At the r2SCAN+rVV10 level, C4H4Li2O6 (lithium tartrate) (No. 9) shows a calculated least direct gap of 4.98 eV.